Calculated properties

fluorinated monoclinic HfO2(-111) at a coverage of 18.3 F nm⁻², one impact of a neutral 75 eV Ar atom, incident along the surface normal, aim point 0.1 Å from the topmost Hf, trajectory 0.54 Å from F (1.8 Å above the top) and 0.10 Å from a top Hf, T = 0 K | r2SCAN molecular dynamics (remark: one trajectory, not a mean) | max. Ar depth relative to the highest host atom (positive below, negative above) -1.37 Å | minimum projectile–F separation during the impact 1.24 Å | minimum projectile–Hf separation during the impact 1.67 Å | minimum projectile–O separation during the impact 1.85 Å | energy of the most energetic O recoil in the target 3.27 eV | energy of the most energetic Hf recoil in the target 8.71 eV
Si(100)-(2×1) with Br-saturated dimers (1 Br on each dimer Si), one impact of a neutral 50 eV Ar atom, incident at 30° from the normal, on a line that passes 1.79 Å from Br 2.1 Å above the top and 1.40 Å from Si at the top, slab at 0 K | RPBE molecular dynamics (remark: not checked against measurements; one trajectory, not a mean) | max. Ar depth relative to the highest host atom (positive below, negative above) 0.44 Å | maximum recoil energy of any slab atom 24.55 eV